Calculated properties

[r²SCAN+rVV10] C14H15FO3S in P-1, no. 2: E_hull = 172 meV per atom, crystal binding energy relative to isolated atoms = 4.87 eV atom⁻¹, theoretical density = 1.43 g/cm^3